DFT results

| Formula | Space group | System | Theory | Remark | Result |
|---|---|---|---|---|---|
| non-crystalline In–Ga–Zn oxide with [In]:[Ga]:[Zn] = 10:1:1 | - | In atom (neighbours O at 2.05, 2.09 and 2.09 Å; H at 1.85 and 2.01 Å; nearest metal In at 3.36 Å; 1.66 Å from the defect) at an O vacancy holding two H (charge 0; as two H on metals; the missing O was bonded to 3 In; nearest metals In at 1.7 Å, In at 2.3 Å, In at 2.3 Å, In at 3.1 Å and In at 3.6 Å) | LAK ΔSCF on r²SCAN geometries | not checked against measurements; a learned potential made the glass | In 3d core-level binding energy shift relative to the In average in the defect-free film 0.25 eV |
| tungsten disilicide | I4/mmm | free-standing (110) slab, 0.23 nm thick,, 1 atomic layer | RPBE on rescaled r²SCAN geometries | this method missed its lab check on elements' work functions | Φ 4.66 eV |
| GaAs | - | Br on the As site, charge state +2, free-carrier scattering neglected | HSE06 (partly with r²SCAN force constants) + T-matrix and Boltzmann transport | the same calculation in r2SCAN missed its lab check on dopants that give free carriers; the defect's scattering is probably a little low | phonon thermal conductivity at 300 K and a defect density of 1 × 10¹⁷ cm⁻³ 46.1 W/mK; κ_lat(300 K) at a defect concentration of 1×10¹⁸ cm⁻³ 45.6 W/mK; lattice thermal conductivity κ_l (300 K, 1e19 defects/cm³) 41.3 W/mK; lattice thermal conductivity at 300 K for a defect concentration of 1 × 10²⁰ cm⁻³ 25.5 W/mK; phononic thermal conductivity at 300 K with 1 × 10²¹ defects per cubic centimetre 10.0 W/mK |
| gold | Fm-3m | cobalt substitutional (Co(Au)) | r2SCAN | - | ΔV_rel, 216-site supercell -4.6 Å³; minimum interatomic distance between the defect atom and Au 2.86 Å; Bader net charge of the cobalt atom forming the defect 0.66 e; Co defect site moment along the supercell's total magnetic moment 2.07 μ_B |
| F⁻ + CH2Br⁺ ion-pair channel of gas-phase CH2FBr under electron impact | - | - | B2GP-PLYP-D3(BJ)//ωB97X-D3(BJ) | not checked against measurements | E_th (thermochemical, 0 K) 9.81 eV |
| the reaction cyclo[C(CHCH2)CHCHCHCH]* → cyclo[C(CHCH)CHCHCHCH]* + H* on Al-terminated RuAl(100) | - | - | RPBE//rev-vdW-DF2 | not checked against measurements | reaction energy with each species adsorbed separately 0.60 eV |
| amorphous InGaZnO4 with 6.9 OH per nm² | - | reaction O-H* + HfCl4 → O-HfCl3* + HCl at a full inhibitor layer of (dimethylamino)trimethylsilane (bound by SiMe3(NMe2) + H* → SiC3H9* + C2H7N; 3.4 per nm²), 1.16 nm² cell, gas at 10 Pa | transition-state theory on HSE06-D3(BJ)//r²SCAN+rVV10 | not checked against measurements; from a constrained structure, not a true saddle; one patch of a glass that a learned potential made; the slab has a lower form; the true top may be higher; with estimated vibrations | Arrhenius parameter E_a for the rate constant from the adsorbed state at 250 °C 1.55 eV; log10(k/s⁻¹) from the adsorbed state at 250 °C -4.4; log10 of the reaction probability at 250 °C -17.4 |
| zinc-blende SiGe | - | hydrogen in an interstitial position (H(i)), an ordered alloy, charge 0, spin 1/2, about C3v symmetry, nucleus: Ge with 4 Si at 2.41 to 2.75 Å, with the most spin | HSE06 | this charge is never the stable one; probably depends on the cell's size; sensitive to the k-mesh; the isotropic part lacks core polarization | ⁷³Ge Fermi contact hyperfine interaction -66.7 MHz; ⁷³Ge axial hyperfine parameter b (defined by A∥ = a + 2b) -11.8 MHz |
| rutile titanium dioxide | - | aluminum–vacancy complex (Al(Ti)–v(O)), charge +2, spin 1/2, about C1 symmetry, nucleus: O with 3 Ti at 1.89 to 2.01 Å, 2.8 Å from the atom with the most spin, mean of 2 alike | DD-PBE0 on HSE06 geometries | - | Fermi contact hyperfine coupling a_iso of ¹⁷O -3.65 MHz; ¹⁷O axial hyperfine parameter b with A∥ = a + 2b -3.84 MHz; quadrupolar coupling constant χ of oxygen-17 1.52 MHz; ∫(ρ↑ − ρ↓) dV over the atom's Voronoi cell 0.021 electrons |
| transfer of one N(CH3)2 group from adsorbed Ti(N(CH3)2)4 to the Al-terminated Al3Ti(110) surface to leave adsorbed Ti(N(CH3)2)3 | - | - | RPBE//rev-vdW-DF2 | the barrier may be too low, as DFT didn't follow the whole path; the reactant is unbound in this method, so this means little | E_TS − E_IS, with the adsorbed reactant as initial state 0.32 eV |
| gadolinium-doped Hf0.5Zr0.5O2 in the polar Pca2_1 phase, Gd on 6.25% of cation sites with compensating V_O on 1.56% of O sites | - | (111) film at -1% biaxial strain, one quasi-random Hf15Zr15Gd2O63 cell | PBEsol | not checked against measurements; 4f levels left out | computed electronic band gap (counting any defect levels) 3.35 eV |
| wurtzite GaN with As on 2.08% of the anion sites | - | stress-free, Ga48N47As cell | HSE06 | not checked against measurements | stiffened longitudinal acoustic velocity along c 8.06 km s⁻¹ |